Calculated properties

4H-SiC (P63mc), S on C's site next to a vacancy of C, 4H polytype, charge +2, on the C site with 4 Si at 1.89 Å and the C site with 4 Si at 1.88 to 1.90 Å, atom: Si with 2 C at 1.87 Å, 1 S at 2.39 Å and 1 Si at 2.42 Å, 1.6 Å from the defect by r2SCAN → ground-state partial charge on silicon from Bader analysis 1.57 e, change in Si Bader charge relative to the perfect crystal -1.16 e